DFT results

1. K2Ge3Br8 (C2/m): r²SCAN + SOC r2SCAN gap with the coupling 2.88 eV
2. Ag<sub>12</sub>Zn<sub>3</sub>Al (P4/mmm): DFT-r2SCAN interband ε2 (3 eV) 3.7, interband ε2 (5 eV) 3.7
3. HfZrCo2 (Fm-3m): DFT-r2SCAN electrons per atom (filled shells, Hf 5d) 3.1, band centre from the Fermi level (filled shells, Hf 5d) -2.51 eV, electrons per atom (filled shells, Zr 4d) 3.2, band centre from the Fermi level (filled shells, Zr 4d) -2.53 eV, electrons per atom (filled shells, Co 3d) 7.7, band centre from the Fermi level (filled shells, Co 3d) -2.49 eV
4. CoNiPd<sub>3</sub> (P2<sub>1</sub>/m): DFT-r2SCAN mean Bader basin volume (Co) 10.7 Å³, mean Bader basin volume (Ni) 11.2 Å³, mean Bader basin volume (Pd) 15.1 Å³
5. Ba3SrF8 (I4/mmm): DFT-r2SCAN gap slope with pressure 55.5 meV/GPa, theoretical gap slope with log volume -3.55 eV, theoretical least direct gap slope with log volume -4.31 eV, hydrostatic bulk modulus 63.9 GPa
6. Pd<sub>2</sub>PtAgB (P4/mmm): DFT-r2SCAN mean Bader basin volume (Pd) 15.8 Å³, mean Bader basin volume (Pt) 18.4 Å³, mean Bader basin volume (Ag) 16.4 Å³, mean Bader basin volume (B) 6.0 Å³
7. LiAc2FeO6 (Fm-3m): r²SCAN+U theoretical least direct gap 1.70 eV, theoretical band gap with spin-orbit coupling 1.50 eV
8. LaYS3 (Pnma): DFT-r2SCAN volume 23.5 Å³/atom